Relaxed structures from a DFT study of interstitial O at the threading edge (a-type) dislocation in GaN (P63mc)

They can include metastable forms and reference structures, such as a clean host or a free molecule. Learned potentials proposed many of the starting structures, and made any amorphous part.

The defect in the perfect supercell (Ga336N336O), relaxed in r2SCAN:
673
Lattice="17.5099 -19.2996 0 20.6935 19.2996 0 0 0 10.3674" pbc="T T T"
Ga 14.308 -11.916 -0.001
Ga 3.312 1.998 0.012
Ga 33.418 4.604 0.002
Ga 17.35 -17.277 0.121
N 1.587 1.391 0.185
N 19.103 -14.708 1.947
N 22.309 -14.671 1.947
N 23.892 -11.926 1.95
N 9.548 -9.187 1.948
N 12.727 -9.177 1.95
N 25.476 -9.178 1.949
N 7.956 -6.432 1.945
N 11.138 -6.426 1.948
N 14.323 -6.425 1.949
N 17.509 -6.425 1.95
N 20.694 -6.425 1.95
N 23.88 -6.426 1.949
N 27.065 -6.427 1.949
N 30.247 -6.431 1.947
N 6.362 -3.676 1.94
N 9.547 -3.671 1.947
N 12.731 -3.671 1.948
N 15.916 -3.671 1.949
N 19.101 -3.672 1.949
N 22.286 -3.672 1.949
N 25.471 -3.673 1.949
N 28.655 -3.674 1.948
N 31.838 -3.676 1.947
N 1.588 -1.003 1.89
N 4.762 -0.902 1.931
N 7.954 -0.913 1.95
N 11.139 -0.915 1.949
N 14.324 -0.916 1.949
N 17.509 -0.917 1.949
N 20.693 -0.918 1.948
N 23.878 -0.919 1.948
N 27.062 -0.919 1.949
N 30.245 -0.919 1.949
N 36.609 -0.912 1.94
N 9.561 1.846 1.949
N 12.737 1.841 1.949
N 15.918 1.838 1.948
N 19.101 1.836 1.948
N 22.285 1.836 1.948
N 25.468 1.836 1.948
N 28.649 1.838 1.949
N 11.148 4.601 1.95
N 14.327 4.595 1.948
N 17.51 4.591 1.947
N 20.693 4.589 1.947
N 23.877 4.589 1.947
N 27.06 4.592 1.948
N 15.918 7.347 1.947
N 19.101 7.343 1.946
N 22.285 7.342 1.946
N 25.469 7.344 1.946
N 28.652 7.349 1.948
N 9.558 7.361 1.95
N 12.738 7.355 1.948
N 11.147 10.115 1.948
N 14.328 10.109 1.947
N 17.508 10.098 1.945
N 20.693 10.094 1.944
N 23.878 10.094 1.944
N 27.062 10.099 1.946
N 19.097 12.845 1.943
N 22.285 12.843 1.94
N 25.473 12.846 1.943
N 15.919 12.863 1.945
N 17.51 15.618 1.942
N 20.684 15.586 1.935
N 23.886 15.588 1.938
N 15.893 -14.658 1.954
N 11.137 -11.94 1.95
N 14.312 -11.923 1.952
N 17.507 -11.934 1.952
N 20.698 -11.935 1.952
N 15.916 -9.179 1.951
N 19.102 -9.179 1.95
N 22.289 -9.18 1.95
N 33.427 -0.919 1.951
N 31.823 1.842 1.951
N 34.981 1.847 1.952
N 6.393 1.855 1.95
N 7.969 4.608 1.952
N 30.241 4.596 1.95
N 33.419 4.606 1.954
N 17.354 -17.367 2.073
O 3.363 1.947 2.063
Ga 1.504 0.909 2.28
Ga 14.317 -15.615 2.591
Ga 17.474 -15.559 2.641
Ga 20.717 -15.502 2.638
Ga 12.728 -12.857 2.591
Ga 15.901 -12.833 2.596
Ga 19.099 -12.847 2.586
Ga 22.301 -12.829 2.592
Ga 11.139 -10.103 2.588
Ga 14.318 -10.09 2.591
Ga 17.509 -10.094 2.59
Ga 20.695 -10.093 2.59
Ga 23.885 -10.089 2.59
Ga 27.066 -10.1 2.588
Ga 9.548 -7.349 2.586
Ga 12.73 -7.341 2.588
Ga 15.916 -7.341 2.589
Ga 19.102 -7.341 2.589
Ga 22.287 -7.341 2.588
Ga 25.474 -7.341 2.588
Ga 28.656 -7.347 2.587
Ga 4.781 -4.617 2.583
Ga 7.956 -4.595 2.583
Ga 11.139 -4.59 2.587
Ga 14.324 -4.588 2.588
Ga 17.509 -4.588 2.588
Ga 20.694 -4.588 2.588
Ga 23.879 -4.588 2.588
Ga 27.064 -4.589 2.588
Ga 30.247 -4.593 2.587
Ga 3.185 -1.866 2.565
Ga 6.362 -1.843 2.578
Ga 9.548 -1.836 2.587
Ga 12.732 -1.834 2.587
Ga 15.917 -1.834 2.587
Ga 19.101 -1.834 2.587
Ga 22.286 -1.835 2.587
Ga 25.471 -1.835 2.588
Ga 28.655 -1.836 2.588
Ga 31.837 -1.839 2.588
Ga 35.021 -1.843 2.581
Ga 4.877 0.888 2.632
Ga 7.982 0.923 2.593
Ga 11.149 0.921 2.589
Ga 14.328 0.921 2.588
Ga 17.51 0.92 2.587
Ga 20.694 0.919 2.587
Ga 23.877 0.919 2.587
Ga 27.06 0.919 2.588
Ga 30.239 0.919 2.589
Ga 33.408 0.92 2.594
Ga 36.544 0.914 2.633
Ga 6.383 3.692 2.595
Ga 9.559 3.683 2.59
Ga 12.737 3.678 2.588
Ga 15.919 3.675 2.587
Ga 19.102 3.673 2.587
Ga 22.286 3.673 2.586
Ga 25.469 3.673 2.587
Ga 28.652 3.675 2.588
Ga 31.832 3.679 2.591
Ga 7.969 6.447 2.59
Ga 11.148 6.439 2.588
Ga 14.327 6.432 2.587
Ga 17.509 6.429 2.586
Ga 20.693 6.427 2.585
Ga 23.878 6.427 2.586
Ga 27.061 6.429 2.587
Ga 30.243 6.433 2.589
Ga 12.737 9.193 2.587
Ga 15.917 9.185 2.586
Ga 19.1 9.181 2.584
Ga 22.285 9.179 2.584
Ga 25.47 9.181 2.585
Ga 28.654 9.186 2.587
Ga 14.328 11.947 2.585
Ga 17.506 11.936 2.584
Ga 20.691 11.932 2.581
Ga 23.878 11.932 2.581
Ga 27.065 11.936 2.585
Ga 15.919 14.702 2.584
Ga 19.094 14.683 2.583
Ga 22.283 14.683 2.575
Ga 20.676 17.431 2.564
N 1.602 0.924 4.385
N 14.326 -15.62 4.546
N 12.733 -12.86 4.544
N 15.913 -12.847 4.548
N 19.104 -12.848 4.54
N 22.291 -12.849 4.543
N 11.142 -10.105 4.541
N 14.323 -10.095 4.543
N 17.509 -10.096 4.543
N 20.695 -10.095 4.542
N 23.881 -10.096 4.542
N 27.063 -10.103 4.541
N 9.55 -7.35 4.539
N 12.732 -7.343 4.541
N 15.917 -7.342 4.542
N 19.102 -7.342 4.542
N 22.287 -7.342 4.541
N 25.472 -7.343 4.541
N 28.654 -7.348 4.54
N 4.782 -4.609 4.533
N 7.958 -4.594 4.536
N 11.14 -4.589 4.54
N 14.324 -4.588 4.541
N 17.509 -4.588 4.541
N 20.694 -4.588 4.541
N 23.879 -4.589 4.541
N 27.063 -4.59 4.54
N 30.246 -4.594 4.54
N 3.2 -1.856 4.507
N 6.364 -1.837 4.533
N 9.547 -1.834 4.54
N 12.731 -1.834 4.54
N 15.916 -1.834 4.54
N 19.101 -1.834 4.54
N 22.286 -1.835 4.54
N 25.471 -1.835 4.541
N 28.655 -1.836 4.541
N 31.838 -1.838 4.541
N 35.019 -1.843 4.537
N 4.79 0.918 4.548
N 7.959 0.925 4.546
N 11.142 0.922 4.542
N 14.325 0.921 4.541
N 17.509 0.92 4.54
N 20.693 0.92 4.54
N 23.878 0.919 4.54
N 27.061 0.919 4.541
N 30.244 0.919 4.543
N 33.426 0.921 4.548
N 6.371 3.683 4.546
N 9.553 3.681 4.543
N 12.734 3.678 4.541
N 15.917 3.675 4.54
N 19.101 3.674 4.539
N 22.285 3.673 4.539
N 25.47 3.674 4.54
N 28.654 3.675 4.541
N 31.836 3.678 4.544
N 7.962 6.442 4.543
N 11.144 6.437 4.541
N 14.325 6.432 4.54
N 17.509 6.429 4.539
N 20.693 6.427 4.538
N 23.878 6.428 4.538
N 27.062 6.429 4.54
N 30.245 6.433 4.542
N 12.735 9.191 4.54
N 15.916 9.185 4.538
N 19.1 9.182 4.537
N 22.285 9.181 4.536
N 25.471 9.183 4.537
N 28.655 9.187 4.539
N 14.326 11.946 4.538
N 17.506 11.938 4.537
N 20.692 11.935 4.534
N 23.879 11.935 4.534
N 27.065 11.939 4.537
N 15.918 14.701 4.537
N 19.096 14.691 4.534
N 22.285 14.689 4.525
N 20.68 17.445 4.508
N 17.509 -15.583 4.575
N 20.698 -15.592 4.551
N 36.592 0.909 4.571
Ga 17.528 -17.463 5.111
Ga 1.593 -0.918 5.081
Ga 3.162 1.836 5.115
Ga 15.904 -14.686 5.195
Ga 19.098 -14.678 5.201
Ga 22.301 -14.685 5.19
Ga 11.14 -11.943 5.181
Ga 14.319 -11.933 5.184
Ga 17.507 -11.933 5.183
Ga 20.695 -11.931 5.182
Ga 23.885 -11.931 5.182
Ga 9.549 -9.188 5.178
Ga 12.729 -9.181 5.181
Ga 15.915 -9.179 5.181
Ga 19.101 -9.178 5.181
Ga 22.288 -9.178 5.181
Ga 25.475 -9.179 5.18
Ga 7.957 -6.434 5.176
Ga 11.139 -6.427 5.178
Ga 14.323 -6.425 5.18
Ga 17.509 -6.425 5.18
Ga 20.694 -6.424 5.18
Ga 23.88 -6.425 5.18
Ga 27.065 -6.427 5.179
Ga 30.248 -6.431 5.178
Ga 6.364 -3.679 5.174
Ga 9.547 -3.673 5.177
Ga 12.731 -3.671 5.179
Ga 15.916 -3.671 5.179
Ga 19.101 -3.671 5.18
Ga 22.287 -3.671 5.18
Ga 25.472 -3.672 5.179
Ga 28.656 -3.673 5.179
Ga 31.839 -3.676 5.178
Ga 4.768 -0.928 5.182
Ga 7.954 -0.918 5.178
Ga 11.14 -0.917 5.179
Ga 14.324 -0.916 5.179
Ga 17.509 -0.917 5.179
Ga 20.694 -0.917 5.179
Ga 23.879 -0.917 5.179
Ga 27.063 -0.918 5.18
Ga 30.248 -0.918 5.18
Ga 33.432 -0.92 5.18
Ga 36.613 -0.929 5.183
Ga 6.372 1.847 5.199
Ga 9.553 1.843 5.183
Ga 12.735 1.84 5.18
Ga 15.918 1.838 5.179
Ga 19.102 1.837 5.179
Ga 22.286 1.837 5.179
Ga 25.47 1.837 5.179
Ga 28.653 1.838 5.181
Ga 31.835 1.839 5.184
Ga 35.016 1.843 5.201
Ga 7.966 4.604 5.183
Ga 11.146 4.6 5.181
Ga 14.327 4.595 5.179
Ga 17.51 4.592 5.178
Ga 20.694 4.591 5.178
Ga 23.878 4.591 5.178
Ga 27.062 4.592 5.179
Ga 30.244 4.595 5.181
Ga 33.426 4.6 5.183
Ga 15.918 7.349 5.178
Ga 19.101 7.346 5.177
Ga 22.286 7.345 5.176
Ga 25.47 7.346 5.177
Ga 28.653 7.349 5.179
Ga 9.556 7.36 5.181
Ga 12.737 7.355 5.179
Ga 11.147 10.114 5.179
Ga 14.328 10.109 5.178
Ga 17.509 10.102 5.176
Ga 20.693 10.099 5.175
Ga 23.878 10.099 5.175
Ga 27.062 10.102 5.176
Ga 15.919 12.864 5.176
Ga 19.1 12.855 5.173
Ga 22.285 12.853 5.17
Ga 25.47 12.854 5.173
Ga 17.511 15.619 5.175
Ga 20.694 15.611 5.163
Ga 23.876 15.608 5.162
N 1.595 -0.98 7.023
N 17.523 -17.447 7.087
N 15.907 -14.686 7.14
N 19.104 -14.682 7.146
N 22.299 -14.682 7.134
N 11.14 -11.943 7.134
N 14.319 -11.933 7.135
N 17.51 -11.933 7.136
N 20.695 -11.932 7.135
N 23.886 -11.932 7.133
N 9.549 -9.188 7.131
N 12.729 -9.18 7.133
N 15.916 -9.179 7.134
N 19.102 -9.179 7.134
N 22.288 -9.179 7.134
N 25.475 -9.18 7.133
N 7.957 -6.433 7.129
N 11.139 -6.427 7.131
N 14.324 -6.426 7.133
N 17.509 -6.425 7.133
N 20.695 -6.425 7.133
N 23.88 -6.426 7.133
N 27.065 -6.427 7.132
N 30.247 -6.431 7.131
N 6.364 -3.674 7.128
N 9.547 -3.672 7.13
N 12.731 -3.671 7.132
N 15.916 -3.671 7.133
N 19.101 -3.672 7.133
N 22.287 -3.672 7.133
N 25.472 -3.673 7.132
N 28.656 -3.673 7.132
N 31.839 -3.675 7.131
N 4.768 -0.912 7.135
N 7.953 -0.915 7.131
N 11.139 -0.916 7.133
N 14.324 -0.917 7.132
N 17.509 -0.917 7.132
N 20.694 -0.918 7.132
N 23.879 -0.918 7.132
N 27.064 -0.918 7.133
N 30.249 -0.918 7.133
N 33.434 -0.919 7.133
N 36.619 -0.918 7.136
N 6.358 1.844 7.149
N 9.549 1.843 7.135
N 12.733 1.84 7.133
N 15.917 1.838 7.132
N 19.101 1.836 7.132
N 22.286 1.835 7.132
N 25.47 1.836 7.132
N 28.655 1.837 7.133
N 31.84 1.839 7.136
N 3.18 1.863 7.075
N 7.964 4.604 7.135
N 11.145 4.599 7.133
N 14.326 4.594 7.132
N 17.509 4.591 7.131
N 20.693 4.589 7.131
N 23.878 4.589 7.131
N 27.062 4.591 7.132
N 30.245 4.595 7.134
N 33.426 4.601 7.137
N 15.918 7.348 7.13
N 19.101 7.343 7.13
N 22.285 7.342 7.129
N 25.47 7.344 7.13
N 28.653 7.348 7.131
N 9.556 7.359 7.133
N 12.736 7.354 7.132
N 11.146 10.114 7.132
N 14.328 10.109 7.131
N 17.508 10.099 7.128
N 20.693 10.095 7.127
N 23.878 10.095 7.127
N 27.063 10.099 7.128
N 19.099 12.848 7.124
N 22.286 12.844 7.122
N 25.473 12.847 7.123
N 15.919 12.864 7.129
N 17.512 15.622 7.129
N 20.691 15.595 7.113
N 23.882 15.593 7.11
N 35.027 1.844 7.151
Ga 20.7 -15.608 7.742
Ga 3.177 -1.863 7.743
Ga 1.592 0.859 7.661
Ga 20.701 17.441 7.741
Ga 14.324 -15.617 7.782
Ga 17.504 -15.617 7.756
Ga 12.732 -12.86 7.774
Ga 15.912 -12.848 7.773
Ga 19.101 -12.847 7.782
Ga 22.291 -12.843 7.77
Ga 11.14 -10.105 7.771
Ga 14.321 -10.096 7.772
Ga 17.508 -10.095 7.773
Ga 20.695 -10.094 7.773
Ga 23.883 -10.093 7.771
Ga 27.065 -10.101 7.771
Ga 9.549 -7.35 7.769
Ga 12.731 -7.343 7.771
Ga 15.916 -7.342 7.772
Ga 19.102 -7.341 7.772
Ga 22.287 -7.341 7.772
Ga 25.473 -7.342 7.771
Ga 28.656 -7.347 7.771
Ga 4.778 -4.614 7.759
Ga 7.956 -4.594 7.767
Ga 11.139 -4.59 7.77
Ga 14.324 -4.588 7.771
Ga 17.509 -4.588 7.772
Ga 20.694 -4.588 7.772
Ga 23.879 -4.588 7.771
Ga 27.065 -4.589 7.771
Ga 30.248 -4.593 7.77
Ga 6.359 -1.836 7.77
Ga 9.546 -1.835 7.77
Ga 12.731 -1.834 7.771
Ga 15.916 -1.834 7.771
Ga 19.101 -1.834 7.771
Ga 22.287 -1.835 7.771
Ga 25.472 -1.835 7.771
Ga 28.657 -1.836 7.771
Ga 31.842 -1.837 7.771
Ga 35.029 -1.838 7.773
Ga 4.739 0.931 7.768
Ga 7.956 0.921 7.771
Ga 11.142 0.921 7.771
Ga 14.325 0.921 7.771
Ga 17.509 0.92 7.771
Ga 20.694 0.919 7.771
Ga 23.878 0.919 7.771
Ga 27.063 0.919 7.771
Ga 30.248 0.919 7.772
Ga 33.434 0.919 7.774
Ga 36.645 0.928 7.767
Ga 6.373 3.686 7.775
Ga 9.554 3.681 7.772
Ga 12.736 3.678 7.771
Ga 15.918 3.675 7.771
Ga 19.102 3.673 7.77
Ga 22.286 3.673 7.77
Ga 25.47 3.673 7.77
Ga 28.654 3.675 7.772
Ga 31.837 3.677 7.774
Ga 7.964 6.444 7.772
Ga 11.146 6.438 7.771
Ga 14.327 6.432 7.77
Ga 17.509 6.429 7.769
Ga 20.693 6.427 7.769
Ga 23.878 6.427 7.769
Ga 27.062 6.428 7.77
Ga 30.245 6.432 7.772
Ga 12.737 9.193 7.77
Ga 15.917 9.185 7.769
Ga 19.1 9.181 7.767
Ga 22.285 9.18 7.766
Ga 25.471 9.181 7.768
Ga 28.654 9.185 7.769
Ga 14.328 11.948 7.769
Ga 17.507 11.937 7.766
Ga 20.691 11.933 7.763
Ga 23.879 11.932 7.763
Ga 27.064 11.936 7.766
Ga 15.921 14.704 7.768
Ga 19.099 14.688 7.759
Ga 22.285 14.684 7.755
N 1.755 0.427 9.448
N 14.318 -15.611 9.736
N 17.462 -15.518 9.706
N 20.743 -15.519 9.703
N 12.73 -12.857 9.727
N 15.9 -12.812 9.724
N 19.103 -12.839 9.734
N 22.304 -12.814 9.723
N 11.141 -10.104 9.725
N 14.318 -10.084 9.725
N 17.509 -10.088 9.726
N 20.696 -10.089 9.726
N 23.886 -10.084 9.724
N 27.065 -10.1 9.725
N 9.552 -7.35 9.722
N 12.731 -7.339 9.724
N 15.916 -7.339 9.725
N 19.102 -7.338 9.725
N 22.287 -7.339 9.725
N 25.473 -7.339 9.724
N 28.655 -7.347 9.724
N 4.81 -4.655 9.71
N 7.961 -4.595 9.721
N 11.14 -4.588 9.723
N 14.324 -4.587 9.724
N 17.509 -4.586 9.725
N 20.694 -4.587 9.725
N 23.879 -4.588 9.724
N 27.064 -4.589 9.724
N 30.246 -4.593 9.723
N 3.255 -1.99 9.69
N 6.362 -1.831 9.724
N 9.547 -1.833 9.724
N 12.732 -1.833 9.724
N 15.916 -1.833 9.724
N 19.101 -1.834 9.724
N 22.286 -1.834 9.724
N 25.471 -1.835 9.724
N 28.655 -1.836 9.724
N 31.839 -1.837 9.725
N 35.026 -1.834 9.725
N 4.783 0.95 9.748
N 7.969 0.923 9.725
N 11.146 0.922 9.724
N 14.326 0.921 9.724
N 17.509 0.92 9.724
N 20.693 0.919 9.723
N 23.878 0.919 9.724
N 27.062 0.919 9.724
N 30.244 0.919 9.725
N 33.425 0.918 9.726
N 36.629 0.94 9.73
N 6.383 3.694 9.731
N 9.558 3.682 9.726
N 12.736 3.677 9.724
N 15.917 3.675 9.723
N 19.101 3.673 9.723
N 22.285 3.672 9.723
N 25.47 3.673 9.723
N 28.653 3.674 9.725
N 31.834 3.677 9.727
N 7.967 6.447 9.726
N 11.146 6.437 9.725
N 14.325 6.431 9.723
N 17.508 6.427 9.722
N 20.692 6.425 9.722
N 23.878 6.425 9.722
N 27.063 6.427 9.723
N 30.245 6.431 9.725
N 12.735 9.192 9.723
N 15.913 9.181 9.721
N 19.097 9.177 9.72
N 22.285 9.176 9.72
N 25.473 9.177 9.721
N 28.659 9.181 9.722
N 14.325 11.946 9.722
N 17.497 11.926 9.718
N 20.687 11.922 9.717
N 23.883 11.922 9.717
N 27.076 11.923 9.718
N 15.917 14.702 9.721
N 19.074 14.654 9.711
N 22.285 14.657 9.711
N 20.64 17.343 9.693
Ga 1.606 -1.188 10.308
Ga 4.741 -0.926 10.336
Ga 19.096 -14.688 10.351
Ga 15.88 -14.634 10.365
Ga 22.328 -14.635 10.355
Ga 11.137 -11.942 10.364
Ga 17.505 -11.924 10.365
Ga 20.696 -11.924 10.364
Ga 23.896 -11.914 10.364
Ga 9.549 -9.188 10.362
Ga 12.726 -9.175 10.364
Ga 15.914 -9.175 10.364
Ga 19.101 -9.174 10.364
Ga 22.289 -9.174 10.364
Ga 25.478 -9.173 10.364
Ga 7.958 -6.435 10.359
Ga 11.138 -6.426 10.362
Ga 14.323 -6.424 10.363
Ga 17.509 -6.423 10.364
Ga 20.694 -6.423 10.364
Ga 23.881 -6.423 10.363
Ga 27.066 -6.425 10.363
Ga 30.247 -6.43 10.362
Ga 6.364 -3.68 10.352
Ga 9.548 -3.673 10.36
Ga 12.732 -3.671 10.362
Ga 15.916 -3.67 10.363
Ga 19.101 -3.67 10.363
Ga 22.287 -3.67 10.363
Ga 25.472 -3.671 10.363
Ga 28.656 -3.672 10.363
Ga 31.839 -3.675 10.361
Ga 7.954 -0.918 10.362
Ga 11.14 -0.916 10.362
Ga 14.324 -0.916 10.363
Ga 17.509 -0.917 10.363
Ga 20.694 -0.917 10.363
Ga 23.879 -0.917 10.363
Ga 27.064 -0.918 10.363
Ga 30.248 -0.918 10.363
Ga 33.434 -0.921 10.364
Ga 36.639 -0.919 10.351
Ga 9.56 1.843 10.363
Ga 12.737 1.84 10.363
Ga 15.918 1.838 10.363
Ga 19.102 1.837 10.362
Ga 22.286 1.836 10.362
Ga 25.47 1.836 10.363
Ga 28.653 1.837 10.363
Ga 31.834 1.839 10.365
Ga 35.007 1.841 10.366
Ga 6.397 1.851 10.362
Ga 7.976 4.611 10.366
Ga 11.149 4.601 10.364
Ga 14.328 4.595 10.363
Ga 17.51 4.591 10.362
Ga 20.694 4.59 10.362
Ga 23.878 4.589 10.362
Ga 27.061 4.591 10.363
Ga 30.243 4.594 10.365
Ga 15.917 7.346 10.362
Ga 19.101 7.342 10.361
Ga 22.285 7.341 10.36
Ga 25.47 7.342 10.361
Ga 28.654 7.346 10.363
Ga 9.56 7.363 10.364
Ga 12.738 7.355 10.363
Ga 11.148 10.116 10.363
Ga 14.328 10.109 10.361
Ga 17.505 10.094 10.36
Ga 20.691 10.09 10.358
Ga 23.879 10.089 10.358
Ga 27.067 10.092 10.36
Ga 19.089 12.832 10.357
Ga 22.284 12.829 10.354
Ga 25.484 12.825 10.357
Ga 15.918 12.864 10.359
Ga 20.667 15.542 10.35
Ga 23.908 15.523 10.353
Ga 17.513 15.62 10.355
